Calculated properties

Crystal; Theory; Ideal work of separation (W_sep) [J m-2]; Shortest interatomic distance across the interface [Å]; Interfacial dipole shift [eV]
tetragonal ZrO2(100) on a monoclinic Bi2Se3O10(100) substrate; r²SCAN+rVV10; 1.00; 1.74; -1.59